First-principles data

Task: estimate the PBE0-D3(BJ) result for the gas-phase reaction Hf(NHtBu)(OMe)3 → Hf(OMe)3 + NHtBu (remark: not checked against measurements).
Answer: bond strength as the dissociation enthalpy at T = 298 K 392.1 kJ mol⁻¹ and ΔS$_{rxn}$ at 298 K and 1 bar 219 J/(mol K)

Q: What does optB88-vdW//rev-vdW-DF2 give for a layer of adsorbed OH on silicon-terminated TiSi$_2$ (111) with the C54 structure (Strukturbericht) (lateral cell area: 1.36 nm²) (remark: not checked against measurements)?
A: The integral formation energy per adsorbate at 0.7 nm⁻², H$_2$O(g)/H$_2$(g) references is -0.87 eV.

Q: What does PBEsol on HSE06 geometries give for Ti on Hf's site (charge -1; spin moment 1 μB; at the interface; nearest its centre are Ti at 0.0 Å, O at 1.9 Å and O at 2.0 Å) in a stack of amorphous HfO2 on amorphous SiO2 (remark: atoms' shifts narrowly missed their lab check; one small model of the interface; includes a wider rearrangement of the stack)?
A: The defect-induced chemical shift of the oxygen 1s binding energy (initial state, one atom, lower-valued of 2 environments at 3.5 Å from the defect centre) is -0.48 eV, the defect-induced chemical shift of the oxygen 1s binding energy (initial state, one atom, higher-valued of 2 environments at 3.5 Å from the defect centre) is -0.07 eV and the defect-induced initial-state Hf 4f CLS of a single atom at 3.7 Å from the centre of the defect is -0.22 eV.

Q: What does PBE0-D3(BJ)//ωB97X-D3(BJ) give for the gas-phase reaction e + ScF → F⁺ + Sc + 2e (remark: not checked against measurements)?
A: The E$_{th}$ (thermochemical, 0 K) is 23.58 eV.

Q: What does RPBE//r2SCAN+rVV10 give for a neutral P atom on Si's site in clean Si(001)-2x1, Ge top layer (lateral cell area of 2.36 nm²) (remark: r2SCAN+rVV10 missed its lab check; may include the trapping of the dopant's carrier)?
A: The segregation energy from layer 9 to layer 2, negative if favorable is -0.55 eV, the segregation energy from the ninth to the third atomic layer (between the dimer rows), negative if favourable is -0.10 eV, the energy of the atom in the third layer under a dimer row relative to the ninth layer is -0.39 eV, the energy of the atom in the fourth layer between the dimer rows relative to the ninth layer is -0.12 eV, the layer-9-to-layer-4 segregation energy, beneath-dimer-row position, negative values favour segregation is -0.38 eV and the segregation energy from the ninth to the sixth atomic layer, negative if favourable is -0.12 eV.

Q: What does HSE give for Cl on O's site in amorphous InGaZnO4 of low density (4.75 g/cm³) (Fermi level at the conduction band minimum, against ½Cl2 and ½O2) (remark: a learned potential made the glass; not checked against measurements; some of its traps are shallow in r2SCAN, and may ionise in a larger cell)?
A: The σ of the defect formation energy E^f over all sampled sites for q = -1 is 0.50 eV.

Task: estimate the HSE result for O_i in a-Ga$_2$O$_3$ (site where the 0 charge state forms a peroxide anion, each O coordinated to two Ga, at 1.95 and 2.10 Å for one O and 1.93 and 2.01 Å for the other) (remark: a learned potential made the glass; not checked against measurements, and a related check on crystals missed; the RPA puts such levels lower in energy; one site in one model).
Answer: trap depth E$_c$ − E$_t$ (0/2−) 1.60 eV

Q: What does r2SCAN with spin–orbit coupling + Boltzmann transport with a constant mean free path give for C49 HfSi$_2$ [Cmcm, No. 63] (r2SCAN-relaxed structure, c < a < b) (remark: not checked against measurements)?
A: The three-axis average of the transverse orbital MR at a field-mean free path product of 100 T nm is 2.0 %, the three-axis average of the transverse orbital MR at a field-mean free path product of 1000 T nm is 55 %, the longitudinal orbital MR ratio [ρ(B) − ρ(0)]/ρ(0) at Bℓ = 100 T nm, three-axis mean is 1.2 % and the longitudinal orbital MR ratio [ρ(B) − ρ(0)]/ρ(0) at Bℓ = 1000 T nm, three-axis mean is 29 %.